Simulation summary

rev-vdW-DF2 gives the band of the N-H stretch of NH bonded to two Si (one mode per cell) at the reacting site before the step N-H* + Hf(NMe2)4 → N-Hf(NMe2)3* + HNMe2 on amorphous Si3N4 with 4.3 NH2 and 4.3 NH per nm² (1.2 nm² cell) (remark: one small patch, and a learned potential made the glass) a mean length of the stretching bonds of 1.021 Å.
LAK with a full core hole on r2SCAN geometries predicts that an O atom (neighbours Ga at 1.86 Å (which has 4 O), Ga at 1.89 Å (4 O), Ga at 1.98 Å (3 O); 3.29 Å from the defect) at an O vacancy (charge 0; the missing O was bonded to 2 In, 1 Ga and 1 Zn; nearest metals In at 1.7 Å, Ga at 1.8 Å, In at 2.7 Å, Zn at 2.7 Å and Ga at 3.6 Å) in a-In–Ga–Zn–O with cation ratio In:Ga:Zn = 3:1:2 (broadened by 1 eV, energy scale aligned to the experimental peak of ZnO) (remark: not checked against measurements; a learned potential made the glass) has a peak cross-section of the O K-edge absorption (1st of 3 peaks) of 1.22 Mb, a peak cross-section of the O K-edge absorption (2nd of 3 peaks) of 0.73 Mb and a peak cross-section of the O K-edge absorption (3rd of 3 peaks) of 0.34 Mb.